Computed values

GGA-PBEsol predicts that Cd4BeTe5 [R3m] has an orientationally averaged effective hole mass (harmonic average) of 0.190 m0.
GGA-PBEsol gives a free-standing 2D crystal of PbO (biaxial strain ε∥ = +1.5%) a calculated min. direct gap of 2.425 eV.
HSE predicts that a free-standing 2D crystal of Fe₂AsCl (remark: doubtful: this k-mesh is coarse for a metal) has an E_vac − EF of 5.17 eV.
HSE06@PBE gives Mg₄SnGeSi₂N₈ [#1] a calculated min. direct gap of 4.197 eV.
GGA-PBEsol gives Si₃Ge₅ [#8] ((001) biaxial strain, ε = +0.5%) a strain energy of 0.523 meV/atom and an average in-plane normal stress (+ tensile, − compressive) of 0.795 GPa.
GGA-PBEsol predicts that B20 CoGe [#198] has a volume per atom of 11.9 Å³/atom.
GGA-PBEsol predicts that Ru5Cu3 [Im-3m] (at 8 GPa) has a density of states N(E) averaged over approximately EF ± 0.2 eV of 1.472 states/eV per atom, a spin polarisation of the electronic states near the Fermi level of 47.98 % and a largest atomic spin magnetic moment of 1.127 μB.
PET-MAD-S 1.6 (machine-learned potential) gives a free-standing 2D crystal of TaWSe₄ a formation energy from the elements of -0.77 eV/atom.
GGA-PBE predicts that Cd₂SnGeO₆ [#146] (in the unit cell of Zn₂SnGeO₆) has a mean nearest-neighbour (NN) spacing of 1.949 Å.
MACE-MPA-0 (machine-learned potential) gives wurtzite GaP [#186] a lowest Γ-point phonon frequency excluding acoustic modes (imaginary reported as negative) of 83.64 cm^-1.
GGA-PBEsol predicts that TaSbO₅ [#107] (at 10 gigapascals) has a calculated bandgap of 2.02 eV.
revTPSS predicts that K₂ZrWO₆ [#123] (at 6 gigapascals) has a density of states N(E) averaged over approximately EF ± 0.2 eV of 0.097 states/eV per atom.
rSCAN predicts that a sheet of In2SeS (remark: doubtful) has an E_vac − E_CBM of 4.50 eV.
GGA-PBEsol predicts that PbCdSSe [#123] (remark: without LO-TO splitting) has a top zone-centre optical mode of 142 cm^-1.
PET-OMat-S (machine-learned potential) gives In₂Fe₂CSe [#99] a volume per atom of 18.4 Å³/atom.
GGA-PBE gives SnSi₄C [#8] a volume per atom of 20.0 Å³/atom.